Calculated properties

* ZrSn3S5Se3 [P3m1], N substituting for S (site 3 of 5), 1 in 15: LDA ΔE_sub 1.30 eV